DFT results

a free-standing (111) film of 6 cation layers cut from polar orthorhombic (Pca21) ZrO2 (polar axis c, 1×2 cell, with 2 × (OH⁻ added on the positive face and H⁺ added on the negative face), doped with 1 Si for Zr per 92 Å² cell, dopants in the outermost cation layer at the polarization's positive face) was studied in one-shot HSE06 on r2SCAN+rVV10 orbitals and geometries (remark: not checked against measurements; includes a lasting rearrangement of the host), where its silicon doping energy ΔE for film + SiO2 (α-cristobalite) → doped film + ZrO2 (monoclinic) equals 0.611 eV per Si.